Simulation summary

compound, case, functional, remark, stacking energy with respect to AbC AcB [meV per unit cell], interlayer distance between facing atomic planes [Å]
SnS2-supported ZrSSe layer (Se-Zr-S upward) in AbC BaC registry, "stacking listed bottom to top, anions in uppercase, layers strained to a common in-plane lattice constant", rev-vdW-DF2, not checked against measurements; sensitive to the choice of valence shells, -10.59, 2.966